Calculated properties

full-Heusler Co$_2$FeSi | PET-OMat-S (machine-learned potential) | Hill-averaged shear modulus G$_H$: 66.03 GPa | isotropic Young's modulus in the Voigt–Reuss–Hill (VRH) scheme: 177.1 GPa | elastic constant C$_{11}$: 221.0 GPa | elastic constant C$_{12}$: 167.7 GPa | elastic constant C$_{44}$: 119.2 GPa | isotropic Poisson ratio (VRH): 0.341
KBiTi$_2$O$_6$ in Fm$\bar{3}$m | LDA | volume: 11.4 Å³/atom